Calculated properties

- AlCuCo (112̄0) surface (space group P3m1), 4.0 Å film: DFT (PBE) D(E) averaged from about 0.2 eV below to about 0.2 eV above EF 0.828 states/eV per atom, spin polarization around the Fermi energy -24.71 %, largest local spin magnetic moment μ_spin 1.566 μB
- Pb, slab cut parallel to the (0001) plane, about 12 Å thick, with In for the outermost Pb: revPBE (remark: doubtful) D(E) averaged from about 0.2 eV below to about 0.2 eV above EF 0.654 states/eV per atom
- PbMg₂ (101̄0) surface (space group P3̄m1), 8.8 Å film: DFT (r2SCAN) D(E) averaged from about 0.2 eV below to about 0.2 eV above EF 0.414 states/eV per atom
- NiSi₂ (110) surface (space group Fm3̄m), 11.5 Å film: RPBE D(E) averaged from about 0.2 eV below to about 0.2 eV above EF 0.254 states/eV per atom